First-principles data

* NbCl5/RuAl(110), clean surface, molecular adsorbate, areal density 1.00 nm⁻²: r²SCAN+rVV10 (remark: at best metastable, as a reacted form is lower in r2SCAN+rVV10) shortest adsorbate–surface Nb–Al distance 2.62 angstrom, shortest adsorbate–surface Cl–Ru distance 2.39 angstrom, largest adsorption-induced change in Nb-Cl bond length 0.171 angstrom